Simulation summary

At the r2SCAN on r2SCAN+rVV10 geometries level, a Br atom (bonded to Si) of intact adsorbed SiBr4 on pristine iridium (111) substrate (coverage 0.98 per nm²) (remark: at best metastable, as a reacted form is lower) shows a ground-state Bader charge of Br of -0.61 e.